Simulation summary

TPSS gives Pt4Bi3SbAs4 (R3, No. 146) (remark: doubtful: it includes the strain energy of another functional's geometry) an E_f of -0.32 eV per atom.

r2SCAN predicts that Sn substituting for Bi in Sc4BiS2 (P21/m) (1 in 4) has a density of states within about 0.4 eV of the Fermi energy of 0.571 states/eV per atom.

r2SCAN gives neutral zirconium on the indium site in Zr4InSiC2 (P-6m2, No. 187) (32-atom supercell, referenced to the pure elements) an E_f of 1.31 eV.

TPSS predicts that MgAg6Bi (P-6m2, No. 187) has a density of states within about 0.4 eV of the Fermi energy of 0.335 states/eV per atom.